{"compound": "Ca3InP3", "space_group": "#62", "method": "the study of doping limits (r2SCAN+rVV10, against HSE06's band edges)", "EC − EF at the n-type doping limit [eV]": 0.041, "p-type doping limit above the VBM [eV]": -0.04}
{"compound": "Mn2FeCo", "space_group": "#216", "method": "r2SCAN meta-GGA", "calculated density [g cm⁻³]": 7.39, "decomposition energy (negative if stable) [meV atom⁻¹]": 207, "cohesive energy of the solid [eV atom⁻¹]": 3.92, "N(EF) [per eV per atom]": 0.87}
{"compound": "BaGa2As2", "space_group": "#14", "method": "the study of doping limits (r2SCAN, against HSE06's band edges)", "EC − EF at the n-type doping limit [eV]": 0.216, "p-type doping limit above the VBM [eV]": -0.44}
{"compound": "Bi2Mn2O7", "space_group": "#227", "method": "r2SCAN meta-GGA", "Wulff shape elongation": 1, "flatness of the Wulff polyhedron": 1, "weighted surface energy of the Wulff shape [J/m2]": 0.699, "ΔEf (5 nm particle) [eV atom⁻¹]": -1.586, "sphericity of the Wulff shape": 0.94}
{"compound": "MgZrO3", "space_group": "R3c", "system": "interstitial Na", "method": "the study of a defect (r2SCAN, against HSE06's band edges, with one trapped carrier's self-interaction removed)", "E_form (mid-gap Fermi level, growth conditions favoring the defect) [eV]": 0.60, "E_f(Na_i) at EF = E_VBM + Eg/2 with μ_Na at its elemental value [eV]": 0.49}
{"compound": "Fe13Sb3", "space_group": "Pm-3m", "method": "r2SCAN meta-GGA", "volume per atom [A^3/atom]": 13}
{"compound": "NbSe4", "space_group": "#124", "method": "r2SCAN meta-GGA", "modulus of rigidity [GPa]": 40, "Young's modulus [GPa]": 97}
{"compound": "ScInTe3", "space_group": "#36", "method": "optB86b-vdW", "magnetic moment [Bohr magnetons per atom]": 0.0}
{"compound": "Ho4SiTe3", "space_group": "#65", "method": "r2SCAN+rVV10", "volume per atom [A^3/atom]": 27}
{"compound": "wurtzite LiI", "method": "r2SCAN+rVV10, averaged at 300 K", "⟨mh*⟩ [m_0]": 1.93}
{"compound": "Sr16AlRh7Ta8O48 (100) surface", "space_group": "#87", "method": "r2SCAN meta-GGA", "E_surf [J/m2]": 1.6}
{"compound": "monoclinic BiSbO4", "space_group": "C2/c", "method": "r2SCAN meta-GGA", "heat of formation [eV atom⁻¹]": -1.1}